Simulation summary

At the r²SCAN's bands fitted to HSE06's (with spin-orbit coupling) level, SrNiC2 in P41 (temperature: 600, bands: hse06, carriers: electrons, doping: 19) shows a SOC-included HSE06 gap of the input bands of 1.24 eV. According to r²SCAN, HfIr3B4 in P6_3/m, hexagonal has a bulk modulus B of 279 GPa. According to r²SCAN, AgCl in P63/mmc has a bulk modulus B of 39 GPa. Measurements on AgCl (Fm-3m) find a bulk modulus of 44.1 GPa (298 K, adiabatic). According to HSE, TlGeS in P-3m1, trigonal has a calculated band gap of 0.7 eV. According to r²SCAN, Mn3FeBi4 in P-3m1, trigonal has an E_f of 0.1 eV/atom. According to r²SCAN, ScZr2B2N2 in R-3m, rhombohedral (spin-orbit: if heavy) has a 300 K resistivity of 8-nm-wide square nanowires from r2SCAN, corrected for spin-orbit interaction where applicable of 29.5 micro-ohm cm. At the HSE level, HgZn2Se3 in I-4m2, tetragonal shows a calculated band gap of 1.3 eV. According to r²SCAN, Th4CSe3 in R-3m, rhombohedral has a bulk modulus B of 108 GPa. According to r²SCAN, LuBi3O6 in Ia-3, cubic has a mass per unit volume of 9.18 g/cm³, a decomposition energy (negative if stable) of 97 meV per atom and an atomization energy per atom of 4.65 eV/atom. At the r²SCAN level, CuS in R-3m shows a signed spin polarisation of the current (majority +, minority −) of 0.00 %, a lowest plasma frequency ω_p along any direction of 2.52 eV, an intraband plasma frequency maximised over crystal directions of 4.66 eV, a resistivity–MFP product of 13.1 10⁻¹⁶ Ω m², a best-axis ρλ product of 10.1 10⁻¹⁶ Ω m² and a resistivity × electron MFP, worst axis of 32.3 10⁻¹⁶ Ω m². According to r²SCAN+rVV10, the (210) face of AlAs7 in P2_13, cubic has a surface energy of 0.3 J m⁻². According to HSE, Cs4Zn7Sn6Sb10 in R3c, rhombohedral has a calculated minimum vertical gap between the valence and conduction bands of 1.03 eV, a calculated E_g^SOC of 0.62 eV, a mass per unit volume of 5.69 g/cm³ and a decomposition energy (negative if stable) of -14 meV per atom. According to r²SCAN, Si3Te5Se in P2_1/c, monoclinic has a calculated band gap of 1.3 eV. According to r²SCAN, SiN2 in P-6m2 has a net magnetization of 0.0 μB/atom. At the r²SCAN level, Ni5Si3 in Amm2, orthorhombic shows an rms electron velocity at the Fermi level of 4.31 10⁵ m/s, a plasma frequency ω_p along a of 4.53 eV, an ω_p (E ∥ b) of 3.82 eV and an unscreened plasma frequency along c of 4.64 eV. At the r²SCAN level, HgZn2Sb3 in P2_1/c, monoclinic shows a cell volume per atom of 27 Å3/atom. According to HSE, K11In(PO4)4 in P1 has a calculated minimum vertical gap between the valence and conduction bands of 4.84 eV. At the r²SCAN+rVV10 level, the (101) face of CaSnTe2 in C2/m, monoclinic shows a surface energy of 0.4 J m⁻². At the r²SCANh level, MgTiO2F2 in Pc shows a calculated minimum vertical gap between the valence and conduction bands of 4.18 eV, a mass per unit volume of 3.68 g/cm³ and a decomposition energy (negative if stable) of 138 meV per atom. According to r²SCAN's bands fitted to HSE06's (with spin-orbit coupling), chalcopyrite AgInTe2 (temperature: 900, bands: hse06, carriers: holes, doping: 19) has a SOC-included HSE06 gap of the input bands of 0.79 eV. At the r²SCAN level, the (10-10) face of TiVC2 in P6_3/mmc, hexagonal shows a work function Φ of 3.7 eV. At the HSEsol level, CdAu2SnS4 in C2/c shows a calculated minimum vertical gap between the valence and conduction bands of 1.38 eV, a mass per unit volume of 6.76 g/cm³ and a decomposition energy (negative if stable) of 37 meV per atom. At the r²SCAN+rVV10 level, the (031) surface of Ga2Te5 in Pnnm (remark: perhaps lowered by a distortion) shows a surface energy of 0.4 J m⁻². According to r²SCAN, RbNi2P2 in Cmcm, orthorhombic has a calculated band gap of 0.0 eV.